According to GGA-PBEsol, Hg1 Se1 (#31) has an energy of formation of -0.15 eV per atom. In experiments on Hg1 Se1 (F-43m), the formation enthalpy is -59.5 kJ/mol (298 K).
At the GGA-PBEsol level, Cu1 In1 (#12) shows a density of states within about 0.4 eV of the Fermi level of 0.241 states/eV per atom.